Simulation summary

[HSE06 hybrid DFT] MgPd2Sb (Fm-3m), (110) surface, 11.4 Å film: theoretical band gap = 0.00 eV